Computed values

Compound	Theory	Electron band mass [m0]
kesterite Cu$_{2}$HgSe$_{4}$Sn	DFT-HSE06	0.05